Ti2Mo3Si4 (space group P21/c) by DFT (r2SCAN) → ⟨q_Bader⟩(Ti) 1.36 e, ⟨q_Bader⟩(Mo) 0.12 e, ⟨q_Bader⟩(Si) -0.77 e
triclinic ZnCm2Po2O6(SO4)2 (space group P-1, No. 2) by DFT (r2SCAN) → theoretical band gap including spin-orbit coupling 3.13 eV
monoclinic MgCu2Ga4 (space group C2/m, No. 12) by DFT (r2SCAN) → R(450 nm) 75 %, R(550 nm) 76 %, R(633 nm) 75 %, R(650 nm) 75 %
WRu2Ir (space group Cmcm) by DFT (r2SCAN) → optical dielectric constant (real part, 633 nm) 18, imaginary part of the dielectric constant at a wavelength of 633 nm 36